Relaxed structures from a DFT study of interstitial N at the 30° Shockley partial in C (Fd-3m)

They can include metastable forms and reference structures, such as a clean host or a free molecule. Learned potentials proposed many of the starting structures, and made any amorphous part.

The defect in the dipole's cell (C576N, charge -1), relaxed in r2SCAN:
577
Lattice="13.4648 -12.3769 0.6472 12.7765 12.3769 -0.4994 0 0 10.0687" pbc="T T T"
C 7.857 5.913 -0.188
C 10.814 3.848 -0.062
C 16.621 4.384 -0.067
C 12.256 5.906 -0.06
C 16.61 5.915 -0.082
C 9.33 6.421 -0.126
C 13.71 6.421 -0.053
C 18.054 6.437 -0.122
C 9.343 7.968 -0.12
C 10.815 8.482 -0.059
C 9.403 1.78 -0.026
C 13.779 1.798 0.014
C 10.85 2.307 -0.019
C 15.214 2.319 -0.004
C 15.182 3.86 -0.04
C 12.268 4.365 -0.048
C 13.718 7.961 -0.041
C 15.168 8.471 -0.046
C 10.851 10.028 -0.015
C 15.191 10.01 -0.011
C 12.323 10.544 0.02
C 8.117 -0.293 0.133
C 12.402 -0.263 0.086
C 9.509 0.236 0.076
C 13.835 0.254 0.069
C 8.143 -1.853 0.207
N 21.421 -0.51 0.217
C 6.736 -3.939 0.316
C 6.735 -2.453 0.304
C 19.855 -2.297 0.317
C 5.279 -4.425 0.377
C 19.845 -3.854 0.358
C 21.383 -1.904 0.387
C 3.849 -1.858 0.466
C 3.882 -0.281 0.558
C 2.501 0.25 0.62
C 2.626 1.814 0.74
C 25.862 -0.265 0.76
C 24.43 0.264 0.791
C 4.128 2.316 0.801
C 4.16 3.862 0.86
C 21.653 2.363 1.035
C 21.68 3.901 1.021
C 5.643 4.356 0.972
C 7.122 6.443 1.033
C 8.608 3.84 1.132
C 18.784 4.423 1.127
C 18.78 5.938 1.114
C 6.025 -0.435 1.2
C 7.183 1.743 1.152
C 20.19 1.952 1.197
C 8.639 2.293 1.183
C 17.376 2.344 1.22
C 13.004 3.852 1.223
C 17.35 3.882 1.182
C 10.071 4.362 1.172
C 14.45 4.37 1.216
C 10.062 5.909 1.156
C 14.437 5.908 1.204
C 11.526 6.422 1.19
C 15.884 6.424 1.187
C 11.535 7.968 1.204
C 15.888 7.956 1.193
C 12.998 8.479 1.225
C 14.582 -0.257 1.336
C 11.661 0.25 1.334
C 16.012 0.266 1.315
C 11.596 1.792 1.265
C 15.95 1.811 1.258
C 13.038 2.311 1.259
C 13.03 10.023 1.267
C 14.488 10.537 1.273
C 11.735 -10.546 1.389
C 13.197 -10.031 1.387
C 13.236 -8.486 1.432
C 14.7 -7.976 1.446
C 13.238 -3.86 1.442
C 13.205 -2.319 1.408
C 10.29 -1.816 1.419
C 14.649 -1.801 1.4
C 10.229 -0.273 1.36
C 18.878 -0.192 1.377
C 7.347 0.202 1.35
C 10.347 -7.962 1.479
C 10.353 -6.428 1.486
C 14.713 -6.431 1.464
C 11.801 -5.913 1.463
C 16.178 -5.92 1.493
C 11.79 -4.375 1.453
C 16.173 -4.37 1.483
C 8.887 -3.881 1.499
C 17.638 -3.849 1.52
C 8.863 -2.344 1.466
C 17.618 -2.297 1.474
C 19.095 -1.741 1.507
C 21.286 -0.109 1.453
C 19.118 -6.455 1.612
C 7.456 -5.933 1.567
C 7.451 -4.414 1.56
C 6.008 -1.907 1.55
C 20.596 -4.366 1.67
C 4.556 -3.913 1.658
C 4.571 -2.391 1.671
C 20.112 0.52 1.734
C 22.079 -3.867 1.767
C 22.098 -2.296 1.792
C 4.736 0.214 1.791
C 23.585 -1.804 1.891
C 1.778 -0.271 1.858
C 0.357 0.258 1.894
C 23.694 -0.238 2.044
C 4.863 1.765 2.055
C 22.331 0.368 2.259
C 22.392 1.906 2.269
C 6.385 2.246 2.299
C 6.385 3.822 2.28
C 7.859 4.352 2.349
C 20.955 4.434 2.311
C 7.857 5.917 2.329
C 19.483 2.504 2.419
C 19.488 3.972 2.387
C 16.621 4.386 2.45
C 16.61 5.918 2.435
C 9.327 6.43 2.392
C 18.055 6.439 2.396
C 9.337 7.987 2.401
C 9.395 1.779 2.493
C 13.779 1.799 2.531
C 18.081 1.865 2.492
C 10.847 2.305 2.498
C 15.214 2.321 2.513
C 10.813 3.847 2.455
C 15.182 3.861 2.477
C 12.267 4.365 2.469
C 12.256 5.907 2.456
C 13.711 6.422 2.463
C 13.719 7.963 2.474
C 10.81 8.492 2.458
C 15.173 8.474 2.469
C 10.838 10.04 2.504
C 15.204 10.016 2.502
C 12.317 10.548 2.538
C 13.907 -10.551 2.63
C 12.408 -0.262 2.602
C 16.712 -0.24 2.61
C 9.47 0.238 2.606
C 13.84 0.256 2.584
C 18.088 0.288 2.576
C 11.045 -9.992 2.692
C 15.383 -10.036 2.653
C 11.074 -8.464 2.718
C 15.422 -8.493 2.704
C 12.522 -7.96 2.703
C 12.531 -6.423 2.717
C 13.984 -5.912 2.718
C 9.619 -4.384 2.746
C 13.974 -4.372 2.71
C 11.059 -3.864 2.712
C 15.428 -3.857 2.72
C 11.029 -2.325 2.679
C 15.394 -2.316 2.683
C 8.12 -1.835 2.728
C 12.465 -1.806 2.655
C 16.841 -1.787 2.69
C 8.026 -0.301 2.66
C 16.899 -7.989 2.752
C 8.183 -6.43 2.803
C 16.913 -6.436 2.77
C 9.629 -5.914 2.758
C 18.385 -5.924 2.834
C 18.387 -4.358 2.817
C 6.716 -3.896 2.836
C 6.702 -2.352 2.825
C 5.276 -4.415 2.895
C 19.864 -3.825 2.883
C 19.872 -2.241 2.857
C 3.885 -1.858 2.98
C 21.387 -1.73 3.062
C 3.989 -0.301 3.061
C 2.55 0.246 3.118
C 2.639 1.81 3.25
C 25.863 -0.261 3.283
C 24.443 0.272 3.321
C 20.214 0.503 3.31
C 4.133 2.309 3.313
C 21.57 -0.161 3.449
C 4.164 3.86 3.373
C 21.671 2.44 3.539
C 21.68 3.943 3.549
C 5.645 4.356 3.487
C 7.122 6.445 3.55
C 20.232 1.965 3.616
C 8.604 3.836 3.649
C 18.776 5.948 3.646
C 7.161 1.736 3.678
C 8.632 2.286 3.702
C 17.364 2.351 3.746
C 13.004 3.852 3.739
C 17.344 3.89 3.709
C 10.07 4.359 3.687
C 14.449 4.37 3.733
C 18.778 4.439 3.662
C 10.062 5.907 3.67
C 14.437 5.908 3.72
C 11.526 6.422 3.704
C 15.883 6.424 3.705
C 11.537 7.967 3.717
C 15.886 7.954 3.712
C 13.001 8.478 3.739
C 18.932 -0.187 3.817
C 11.664 0.25 3.843
C 15.991 0.267 3.848
C 11.597 1.792 3.78
C 15.941 1.814 3.784
C 13.038 2.311 3.775
C 13.035 10.022 3.778
C 14.495 10.537 3.784
C 11.746 -10.533 3.913
C 13.204 -10.024 3.909
C 13.239 -8.481 3.95
C 13.203 -2.318 3.927
C 10.292 -1.815 3.93
C 14.645 -1.8 3.92
C 10.236 -0.272 3.868
C 14.571 -0.256 3.866
C 7.271 0.201 3.934
C 14.702 -7.972 3.964
C 10.352 -7.943 3.999
C 10.357 -6.418 4.006
C 14.715 -6.428 3.982
C 11.803 -5.908 3.982
C 16.18 -5.917 4.011
C 11.791 -4.372 3.971
C 16.173 -4.368 4
C 8.888 -3.88 4.011
C 13.237 -3.858 3.96
C 17.639 -3.843 4.036
C 8.864 -2.344 3.977
C 17.611 -2.291 3.991
C 19.081 -1.732 4.015
C 19.12 -6.453 4.128
C 7.454 -5.927 4.08
C 7.451 -4.411 4.068
C 20.597 -4.362 4.188
C 4.552 -3.916 4.181
C 4.562 -2.398 4.207
C 5.984 -1.905 4.161
C 22.077 -3.866 4.296
C 22.104 -2.316 4.351
C 23.595 -1.812 4.424
C 1.796 -0.272 4.362
C 4.659 0.219 4.373
C 0.378 0.258 4.397
C 5.971 -0.433 4.522
C 23.692 -0.241 4.571
C 4.843 1.774 4.584
C 22.25 0.327 4.684
C 22.355 1.882 4.751
C 6.378 2.257 4.819
C 6.382 3.824 4.798
C 20.956 4.438 4.83
C 7.858 5.912 4.844
C 19.525 2.39 4.916
C 19.51 3.923 4.897
C 7.858 4.351 4.865
C 9.331 6.421 4.906
C 18.051 6.443 4.917
C 9.343 7.971 4.915
C 9.404 1.78 5.008
C 18.11 1.844 4.998
C 10.85 2.306 5.014
C 15.209 2.322 5.032
C 10.815 3.846 4.97
C 15.179 3.862 4.997
C 12.268 4.364 4.985
C 16.617 4.389 4.97
C 12.258 5.905 4.971
C 16.608 5.919 4.955
C 13.711 6.42 4.98
C 13.72 7.96 4.991
C 10.819 8.481 4.971
C 15.17 8.471 4.987
C 10.859 10.026 5.017
C 15.193 10.01 5.02
C 13.919 -10.55 5.143
C 12.399 -0.263 5.122
C 16.759 -0.241 5.111
C 9.51 0.236 5.11
C 13.83 0.255 5.106
C 18.194 0.301 5.068
C 13.775 1.799 5.051
C 12.333 10.542 5.051
C 11.038 -10.009 5.203
C 15.389 -10.037 5.167
C 11.067 -8.469 5.236
C 15.426 -8.493 5.219
C 12.521 -7.963 5.221
C 12.53 -6.424 5.235
C 13.985 -5.913 5.236
C 13.974 -4.371 5.227
C 11.057 -3.862 5.231
C 15.429 -3.856 5.237
C 11.025 -2.324 5.197
C 15.395 -2.313 5.2
C 8.143 -1.853 5.242
C 12.461 -1.805 5.174
C 16.845 -1.786 5.205
C 8.117 -0.293 5.167
C 16.9 -7.991 5.267
C 8.179 -6.422 5.326
C 16.913 -6.437 5.286
C 9.627 -5.911 5.278
C 18.384 -5.926 5.35
C 9.616 -4.381 5.265
C 18.383 -4.361 5.333
C 6.735 -2.453 5.339
C 5.278 -4.422 5.414
C 6.735 -3.937 5.351
C 19.857 -3.83 5.396
C 19.856 -2.249 5.378
C 3.851 -1.859 5.499
C 21.382 -1.773 5.604
C 3.886 -0.281 5.59
C 2.507 0.25 5.651
C 25.889 -0.265 5.784
C 24.476 0.263 5.817
C 2.63 1.815 5.773
C 4.129 2.316 5.835
C 21.514 -0.207 5.892
C 4.161 3.862 5.894
C 21.667 2.407 6.047
C 5.643 4.355 6.005
C 21.68 3.925 6.061
C 7.122 6.438 6.064
C 6.025 -0.436 6.235
C 7.183 1.743 6.186
C 20.227 1.921 6.17
C 8.639 2.291 6.217
C 8.608 3.836 6.165
C 17.349 3.884 6.22
C 10.073 4.356 6.202
C 18.784 4.425 6.167
C 10.066 5.897 6.184
C 14.437 5.908 6.239
C 18.779 5.942 6.156
C 11.529 6.416 6.22
C 15.884 6.425 6.223
C 11.543 7.959 6.233
C 15.888 7.957 6.229
C 11.595 1.792 6.301
C 15.948 1.812 6.295
C 13.037 2.311 6.295
C 17.374 2.346 6.255
C 13.004 3.852 6.258
C 14.449 4.37 6.252
C 13.004 8.475 6.257
C 13.041 10.018 6.297
C 14.496 10.535 6.305
C 11.756 -10.54 6.42
C 13.21 -10.027 6.42
C 13.204 -2.318 6.444
C 14.646 -1.8 6.436
C 10.229 -0.273 6.396
C 14.579 -0.257 6.375
C 18.891 -0.203 6.359
C 7.347 0.202 6.384
C 11.66 0.25 6.37
C 16.008 0.267 6.353
C 13.241 -8.484 6.466
C 10.351 -7.953 6.516
C 14.703 -7.974 6.48
C 10.355 -6.422 6.523
C 14.715 -6.43 6.499
C 11.803 -5.911 6.499
C 16.178 -5.92 6.528
C 11.791 -4.374 6.489
C 16.171 -4.371 6.517
C 8.887 -3.879 6.535
C 13.237 -3.859 6.477
C 8.862 -2.344 6.501
C 17.603 -2.3 6.508
C 10.29 -1.815 6.454
C 19.061 -1.752 6.536
C 20.216 0.442 6.496
C 19.118 -6.456 6.644
C 7.454 -5.927 6.607
C 7.45 -4.411 6.598
C 17.634 -3.85 6.553
C 6.008 -1.907 6.585
C 20.597 -4.374 6.699
C 4.556 -3.912 6.694
C 4.571 -2.39 6.706
C 22.084 -3.888 6.798
C 22.118 -2.343 6.839
C 4.737 0.213 6.826
C 23.622 -1.832 6.923
C 1.79 -0.272 6.889
C 0.377 0.255 6.922
C 23.756 -0.264 7.038
C 22.373 0.269 7.065
C 4.863 1.764 7.09
C 22.393 1.853 7.23
C 6.385 2.245 7.333
C 6.384 3.818 7.314
C 20.959 4.426 7.344
C 19.507 2.45 7.423
C 19.502 3.94 7.409
C 7.858 4.347 7.381
C 7.858 5.906 7.359
C 9.334 6.408 7.416
C 18.055 6.438 7.433
C 9.349 7.944 7.421
C 9.395 1.779 7.528
C 18.1 1.849 7.514
C 10.847 2.304 7.533
C 15.216 2.32 7.549
C 10.813 3.845 7.489
C 15.183 3.86 7.513
C 12.268 4.363 7.504
C 16.622 4.384 7.486
C 12.258 5.905 7.49
C 16.61 5.917 7.471
C 13.712 6.421 7.498
C 13.721 7.961 7.509
C 10.823 8.47 7.485
C 15.174 8.474 7.505
C 10.867 10.013 7.529
C 15.205 10.015 7.537
C 12.408 -0.263 7.638
C 16.737 -0.244 7.635
C 9.47 0.238 7.641
C 13.841 0.255 7.621
C 18.133 0.284 7.585
C 13.781 1.799 7.567
C 12.335 10.537 7.566
C 13.916 -10.552 7.662
C 11.051 -10.018 7.708
C 15.386 -10.037 7.687
C 11.071 -8.477 7.75
C 15.424 -8.494 7.739
C 12.521 -7.967 7.737
C 13.974 -4.373 7.744
C 11.059 -3.864 7.748
C 11.028 -2.325 7.714
C 15.394 -2.316 7.718
C 12.464 -1.806 7.691
C 16.841 -1.79 7.724
C 8.025 -0.301 7.696
C 16.898 -7.991 7.786
C 8.183 -6.434 7.842
C 12.529 -6.427 7.752
C 16.912 -6.439 7.804
C 9.629 -5.916 7.795
C 13.984 -5.915 7.753
C 9.619 -4.385 7.782
C 18.383 -4.367 7.848
C 15.428 -3.859 7.755
C 8.12 -1.834 7.764
C 18.383 -5.93 7.866
C 5.275 -4.415 7.932
C 6.716 -3.895 7.873
C 19.859 -3.845 7.907
C 6.701 -2.351 7.861
C 19.865 -2.274 7.881
C 3.885 -1.858 8.015
C 21.416 -1.815 8.065
C 3.989 -0.301 8.097
C 21.64 -0.246 8.22
C 2.55 0.245 8.154
C 20.301 0.413 8.186
C 25.884 -0.269 8.302
C 24.476 0.252 8.328
C 2.638 1.809 8.285
C 4.133 2.307 8.348
C 4.163 3.857 8.408
C 21.681 2.376 8.543
C 5.643 4.352 8.521
C 20.266 1.885 8.595
C 21.687 3.905 8.571
C 7.119 6.432 8.58
C 7.161 1.736 8.713
C 8.632 2.286 8.737
C 8.604 3.835 8.684
C 17.352 3.879 8.74
C 10.071 4.357 8.723
C 18.788 4.416 8.688
C 10.064 5.901 8.705
C 18.781 5.935 8.675
C 11.528 6.418 8.741
C 15.883 6.423 8.74
C 15.886 7.954 8.747
C 18.999 -0.216 8.809
C 11.597 1.792 8.816
C 15.953 1.81 8.816
C 13.039 2.311 8.811
C 17.379 2.34 8.776
C 13.004 3.852 8.775
C 14.45 4.37 8.768
C 14.437 5.907 8.756
C 11.54 7.962 8.754
C 13.002 8.476 8.776
C 13.037 10.02 8.815
C 14.494 10.536 8.821
C 11.748 -10.553 8.938
C 13.203 -10.031 8.94
C 10.236 -0.272 8.903
C 14.582 -0.258 8.898
C 11.664 0.249 8.878
C 16.013 0.264 8.878
C 13.237 -8.487 8.984
C 10.351 -7.962 9.03
C 14.7 -7.976 8.998
C 10.355 -6.428 9.039
C 14.713 -6.431 9.016
C 11.802 -5.914 9.016
C 16.178 -5.92 9.045
C 11.79 -4.376 9.006
C 16.172 -4.371 9.034
C 8.888 -3.881 9.046
C 13.237 -3.86 8.994
C 8.864 -2.345 9.012
C 13.204 -2.319 8.962
C 17.615 -2.298 9.02
C 10.291 -1.816 8.965
C 14.648 -1.801 8.955
C 19.09 -1.76 9.04
C 7.271 0.201 8.969
C 7.456 -5.934 9.114
C 7.451 -4.415 9.103
C 17.638 -3.851 9.069
C 19.117 -6.461 9.161
C 20.594 -4.388 9.214
C 4.551 -3.916 9.216
C 4.561 -2.398 9.242
C 5.983 -1.904 9.196
C 22.091 -3.925 9.292
C 22.128 -2.423 9.296
C 23.622 -1.852 9.431
C 1.791 -0.273 9.401
C 4.657 0.219 9.41
C 0.369 0.255 9.434
C 23.733 -0.285 9.543
C 22.322 0.188 9.474
C 5.969 -0.433 9.559
C 4.842 1.773 9.619
C 22.344 1.793 9.76
C 6.381 3.824 9.833
C 6.377 2.257 9.855
C 19.521 3.895 9.919
C 7.858 4.351 9.901
C 20.962 4.41 9.857
C 18.123 1.831 10.028
C 19.536 2.347 9.953
C 16.787 -0.245 10.14
C 18.241 0.301 10.103
C 13.912 -10.554 10.178
C 11.023 -10.042 10.23
C 15.385 -10.039 10.203
C 11.025 -2.325 10.231
C 15.401 -2.313 10.234
C 12.462 -1.806 10.208
C 16.858 -1.787 10.239
C 11.057 -8.49 10.267
C 15.423 -8.496 10.254
C 12.515 -7.975 10.254
C 16.898 -7.993 10.302
C 12.526 -6.43 10.269
C 16.911 -6.442 10.321
C 9.627 -5.919 10.31
C 13.983 -5.917 10.27
C 9.616 -4.386 10.298
C 13.974 -4.373 10.261
C 11.057 -3.865 10.264
C 15.431 -3.857 10.272
C 8.182 -6.438 10.356
C 18.38 -5.933 10.384
C 18.38 -4.375 10.366
